CeNiSn (Pnma) by r2SCAN meta-GGA → mean atoms-in-molecules (AIM) charge on Ce 1.34 e, mean atoms-in-molecules (AIM) charge on Ni -0.73 e, mean atoms-in-molecules (AIM) charge on Sn -0.61 e
NaSiP (Cmcm) by r2SCAN meta-GGA → mean atoms-in-molecules (AIM) charge on Na 0.83 e, mean atoms-in-molecules (AIM) charge on Si 0.99 e, mean atoms-in-molecules (AIM) charge on P -1.82 e
Ag4ZnGa3 (Immm) by r2SCAN meta-GGA → mean atoms-in-molecules (AIM) charge on Ag -0.14 e, mean atoms-in-molecules (AIM) charge on Zn 0.18 e, mean atoms-in-molecules (AIM) charge on Ga 0.12 e
RbInAs2O7 (P-1) by r2SCAN meta-GGA → mean atoms-in-molecules (AIM) charge on Rb 0.90 e, mean atoms-in-molecules (AIM) charge on In 2.10 e, mean atoms-in-molecules (AIM) charge on As 2.83 e, mean atoms-in-molecules (AIM) charge on O -1.24 e
Bi2O3 (P21/c) by r2SCAN meta-GGA → mean atoms-in-molecules (AIM) charge on Bi 1.87 e, mean atoms-in-molecules (AIM) charge on O -1.24 e
C17H14O3S (P-1) by r2SCAN+rVV10 → mean atoms-in-molecules (AIM) charge on C -0.01 e, mean atoms-in-molecules (AIM) charge on H 0.07 e, mean atoms-in-molecules (AIM) charge on O -1.33 e, mean atoms-in-molecules (AIM) charge on S 3.20 e
Cs2BaCd2O4 (C2/m) by r2SCAN meta-GGA → mean atoms-in-molecules (AIM) charge on Cs 0.80 e, mean atoms-in-molecules (AIM) charge on Ba 1.53 e, mean atoms-in-molecules (AIM) charge on Cd 1.05 e, mean atoms-in-molecules (AIM) charge on O -1.31 e
Ni6BP2 (P-62m) by r2SCAN meta-GGA → mean atoms-in-molecules (AIM) charge on Ni 0.18 e, mean atoms-in-molecules (AIM) charge on B -0.30 e, mean atoms-in-molecules (AIM) charge on P -0.39 e